Computed values

clean Si(001)-(2×1) surface, reaction GeH3SiH3(g) → GeH2SiH3* + H* (dissociative adsorption) at the two atoms of one dimer (bare Si and bare Si), 2.36 nm² cell by r2SCAN+rVV10 (remark: its k-points omit Γ, so the gap may be too wide) -> calculated HOMO–LUMO gap of the thin slab before reaction (including surface states) 0.58 eV, calculated HOMO–LUMO gap of the thin slab at the TS (including surface states) 0.62 eV, calculated thin-slab band gap including surface states with the products adsorbed 0.69 eV
α-cristobalite SiO2(101) with 4.9 single silanols per nm², etch step (*O)3SiCl + HF(g) + H2O(g) → (*O)3SiF + HCl(g) + H2O(g) (HF replacing Cl, with H2O as the proton's relay), 1.63 nm² cell by HSE06-D3(BJ)//r2SCAN+rVV10 -> calculated HOMO–LUMO gap of the thin slab before the step, including surface states 7.70 eV, HOMO level of the slab before the etch step (E_vac = 0) -9.13 eV, lowest unoccupied level of the slab relative to the vacuum level before reaction -1.43 eV, calculated Eg (thin slab with surface states, after the step, any gaseous product desorbed) 7.66 eV, highest occupied orbital energy ε_HOMO of the slab relative to E_vac (post-step, any volatile product removed) -9.15 eV, E_LUMO of the reacted slab (E_vac = 0, any gas product removed) -1.49 eV